| Formula | Space group | Case | Theory | Result | experiment |
|---|---|---|---|---|---|
| CuZr2O5 | P21/c | - | r2SCAN+U+rVV10 | ρ$_{calc}$ 5.95 g/cm3 | - |
| Na$_{2}$Sr$_{4}$(O$_{2}$)$_{5}$ | C2/c | - | r2SCAN | ρ$_{calc}$ 4.09 g/cm3; signed distance to the hull of all other phases (positive above) 14 meV per atom; cohesive energy E$_{c}$ 4.22 eV atom⁻¹ | - |
| Co2Zn11 | I-43m | - | r2SCAN | ρ$_{calc}$ 8.06 g/cm3; signed distance to the hull of all other phases (positive above) -5 meV per atom; cohesive energy E$_{c}$ 2.04 eV atom⁻¹; electronic density of states at the Fermi level N(E$_{F}$) 0.26 per eV per atom | - |
| Tl2Mg12Cd4InAlSe18 | Pm | - | SCAN | ρ$_{calc}$ 4.39 g/cm3 | - |
| CsK7 | Fm-3m | - | r2SCAN | ρ$_{calc}$ 1.03 g/cm3; signed distance to the hull of all other phases (positive above) 12 meV per atom; cohesive energy E$_{c}$ 0.82 eV atom⁻¹; electronic density of states at the Fermi level N(E$_{F}$) 0.87 per eV per atom | - |
| tetragonal inverse spinel Zn$_{2}$GeO$_{4}$ | - | - | r2SCAN | ρ$_{calc}$ 6.08 g/cm3; signed distance to the hull of all other phases (positive above) -31 meV per atom; cohesive energy E$_{c}$ 4.32 eV atom⁻¹ | Zn2GeO4 (R-3): density = 4.823 g/cm³ |
| RbW$_{2}$O$_{6}$F | C2 | - | r2SCAN+rVV10 | ρ$_{calc}$ 6.20 g/cm3; cohesive energy E$_{c}$ 6.05 eV atom⁻¹ | - |
| MgBe2S3 | Cc | - | r2SCAN | ρ$_{calc}$ 2.27 g/cm3; signed distance to the hull of all other phases (positive above) 66 meV per atom; cohesive energy E$_{c}$ 4.34 eV atom⁻¹ | - |
| Nb$_{5}$SbSe$_{3}$ | P4$_{2}$/m | spin-paired calculation | r2SCAN+rVV10 | ρ$_{calc}$ 7.85 g/cm3; cohesive energy E$_{c}$ 5.69 eV atom⁻¹; electronic density of states at the Fermi level N(E$_{F}$) 0.479 per eV per atom | - |
| VCoRuGa | F-43m | - | r2SCAN | ρ$_{calc}$ 9.17 g/cm3; signed distance to the hull of all other phases (positive above) 57 meV per atom; cohesive energy E$_{c}$ 5.01 eV atom⁻¹; electronic density of states at the Fermi level N(E$_{F}$) 0.50 per eV per atom | - |
| Mn$_{12}$Ge$_{11}$O$_{32}$(CO$_{4}$) | P1 | - | HSE06 | ρ$_{calc}$ 4.79 g/cm3; signed distance to the hull of all other phases (positive above) 37 meV per atom | - |
| Ba$_{2}$AgO$_{3}$ | Cmcm | - | r2SCAN | ρ$_{calc}$ 6.53 g/cm3; signed distance to the hull of all other phases (positive above) -46 meV per atom; cohesive energy E$_{c}$ 4.62 eV atom⁻¹ | - |
| MnW$_{6}$O$_{12}$ | R$\bar{3}$ | - | r2SCAN | ρ$_{calc}$ 9.72 g/cm3; signed distance to the hull of all other phases (positive above) 65 meV per atom; cohesive energy E$_{c}$ 6.46 eV atom⁻¹ | - |
| RhTlInPb | C2221 | - | r2SCAN | ρ$_{calc}$ 10.72 g/cm3; signed distance to the hull of all other phases (positive above) 113 meV per atom; cohesive energy E$_{c}$ 3.34 eV atom⁻¹; electronic density of states at the Fermi level N(E$_{F}$) 0.43 per eV per atom | - |
| Ag15Cd8Ge8BCSe31 | P1 | - | HSEsol | ρ$_{calc}$ 5.84 g/cm3 | - |
| Mg$_{6}$B$_{14}$O$_{26}$(SO$_{4}$) | R3 | - | r2SCAN | ρ$_{calc}$ 2.94 g/cm3; signed distance to the hull of all other phases (positive above) 66 meV per atom; cohesive energy E$_{c}$ 6.22 eV atom⁻¹ | - |
| ZrInB | R$\bar{3}$m | spin-paired calculation | r2SCAN | ρ$_{calc}$ 7.27 g/cm3; cohesive energy E$_{c}$ 5.39 eV atom⁻¹; electronic density of states at the Fermi level N(E$_{F}$) 0.254 per eV per atom | - |
| PdPbBi | P2$_{1}$3 | - | r2SCAN | ρ$_{calc}$ 11.13 g/cm3; signed distance to the hull of all other phases (positive above) 66 meV per atom; cohesive energy E$_{c}$ 3.21 eV atom⁻¹; electronic density of states at the Fermi level N(E$_{F}$) 0.57 per eV per atom | - |
| Ti$_{3}$Os$_{4}$Ge | Im$\bar{3}$m | - | r2SCAN | ρ$_{calc}$ 14.14 g/cm3; signed distance to the hull of all other phases (positive above) 10 meV per atom; cohesive energy E$_{c}$ 6.92 eV atom⁻¹; electronic density of states at the Fermi level N(E$_{F}$) 0.07 per eV per atom | - |
| AlTi$_{3}$O$_{8}$ | P$\bar{1}$ | - | r2SCAN+U | ρ$_{calc}$ 3.71 g/cm3; signed distance to the hull of all other phases (positive above) 111 meV per atom | - |
| Sc2WO6 | Pbcn | - | r2SCAN+U | ρ$_{calc}$ 5.91 g/cm3 | - |
| RbBa$_{3}$Ir$_{6}$O$_{19}$ | P$\bar{3}$m1 | - | r2SCAN | ρ$_{calc}$ 7.85 g/cm3; signed distance to the hull of all other phases (positive above) 130 meV per atom; cohesive energy E$_{c}$ 4.88 eV atom⁻¹; electronic density of states at the Fermi level N(E$_{F}$) 0.43 per eV per atom | - |
| Ti$_{2}$CdN | R$\bar{3}$m | - | r2SCAN | ρ$_{calc}$ 6.46 g/cm3; signed distance to the hull of all other phases (positive above) 21 meV per atom; cohesive energy E$_{c}$ 4.89 eV atom⁻¹; electronic density of states at the Fermi level N(E$_{F}$) 0.43 per eV per atom | - |
| LuScP$_{2}$ | P4/mmm | - | r2SCAN | ρ$_{calc}$ 5.87 g/cm3; signed distance to the hull of all other phases (positive above) 16 meV per atom; cohesive energy E$_{c}$ 5.51 eV atom⁻¹; electronic density of states at the Fermi level N(E$_{F}$) 0.10 per eV per atom | - |
| omeiite (OsAs$_{2}$) | - | - | r2SCAN | ρ$_{calc}$ 11.02 g/cm3; signed distance to the hull of all other phases (positive above) -186 meV per atom; cohesive energy E$_{c}$ 4.87 eV atom⁻¹ | density = 11.191 g/cm³ (loellingite) |
| Ga$_{2}$AlSe$_{2}$S$_{2}$ | P$\bar{3}$m1 | - | r2SCAN+rVV10 | ρ$_{calc}$ 4.17 g/cm3; signed distance to the hull of all other phases (positive above) 38 meV per atom; cohesive energy E$_{c}$ 3.91 eV atom⁻¹ | - |
| Ba$_{4}$Hf$_{3}$O$_{9}$F$_{2}$ | P4/nmm | - | r2SCAN+rVV10 | ρ$_{calc}$ 7.77 g/cm3; signed distance to the hull of all other phases (positive above) 45 meV per atom; cohesive energy E$_{c}$ 6.90 eV atom⁻¹ | - |
| KSc$_{8}$Ta$_{8}$C$_{12}$Br$_{8}$ | P$\bar{3}$m1 | - | r2SCAN | ρ$_{calc}$ 6.94 g/cm3; signed distance to the hull of all other phases (positive above) 38 meV per atom; cohesive energy E$_{c}$ 6.52 eV atom⁻¹; electronic density of states at the Fermi level N(E$_{F}$) 0.13 per eV per atom | - |
| stannite Cu$_{2}$CdGeSe$_{4}$ | I$\bar{4}$2m | - | r2SCAN | ρ$_{calc}$ 5.65 g/cm3; signed distance to the hull of all other phases (positive above) 3 meV per atom; cohesive energy E$_{c}$ 3.27 eV atom⁻¹ | density = 5.707 g/cm³ (stannite, 300 K, X-ray) |
| Mn$_{6}$Si$_{2}$B | P$\bar{6}$2m | - | r2SCAN | ρ$_{calc}$ 6.11 g/cm3; signed distance to the hull of all other phases (positive above) 37 meV per atom; cohesive energy E$_{c}$ 4.18 eV atom⁻¹; electronic density of states at the Fermi level N(E$_{F}$) 0.44 per eV per atom | - |
| TcB3O8 | P21 | - | r2SCAN+rVV10 | ρ$_{calc}$ 2.86 g/cm3; signed distance to the hull of all other phases (positive above) 48 meV per atom; cohesive energy E$_{c}$ 6.12 eV atom⁻¹ | - |
| In$_{2}$Ti$_{10}$N$_{9}$ | R$\bar{3}$m | - | r2SCAN | ρ$_{calc}$ 5.99 g/cm3; signed distance to the hull of all other phases (positive above) 18 meV per atom; cohesive energy E$_{c}$ 6.21 eV atom⁻¹; electronic density of states at the Fermi level N(E$_{F}$) 0.38 per eV per atom | - |